DFT results

With r²SCAN, we obtain for rhombohedral Bi (space group R-3m) (+1.5% uniaxial strain along [1-100]) a cell parameter a of 4.581 Å, a unit-cell edge length c of 12.27 Å, a crystal density of 9.432 g cm⁻³, an average nearest-neighbor distance of 3.073 Å, a shortest Bi nearest-neighbour distance of 3.073 Å and a longest Bi–neighbour distance in the first coordination sphere of 3.628 Å. Measurements on unstrained Bi (hexagonal axes, R-3m) find a = 4.55 Å. Measurements on unstrained Bi (trigonal, R-3m) find a density of 9.79 g/cm³ (single crystal, 295 K).
With HSE06, we obtain for SrCO3 (space group R3m) a cell parameter a of 5.138 Å, a unit-cell edge length c of 8.620 Å, a crystal density of 3.732 g cm⁻³, an average nearest-neighbor distance of 1.538 Å, a shortest Sr nearest-neighbour distance of 2.555 Å and a longest Sr–neighbour distance in the first coordination sphere of 2.746 Å. Experimentally, SrCO3 (strontianite, Pnma) has a density of 3.7 g/cm³ (298 K).